amorphous InGaZnO4, O atom (bonded to 1 In, 1 Ga and 1 Zn at 1.83 to 2.12 Å), sample 7, generated by quenching, no defect introduced by HSE06 on r²SCAN geometries (remark: such values missed their lab check; a learned potential made the glass) => quadrupole coupling C_Q of ¹⁷O 5.45 MHz
a-SiO2 with Si-CH3 species at an areal density of 4.1 nm⁻², etch step (*O)3Si(CH3) + HF(g) + H2O(g) → (*O)2SiF(CH3) + *OH + H2O(g) (HF breaking the Si-O back bond, with H2O as the proton's relay), initial d(Si-O) = 1.61, 1.64, 1.66 Å and d(Si-C) = 1.84 Å at the reacting Si, 1.66 Å bond broken, cell area 1.45 nm² by r²SCAN+rVV10 (remark: this method missed its lab check on barriers; may include the release of crowding strain; one patch of a glass that a learned potential made; one site of one small amorphous model) => activation barrier (from the adsorbed state) 0.99 eV, transition-state energy (relative to the separated reactants) -0.15 eV, reverse barrier (from the adsorbed products) 2.19 eV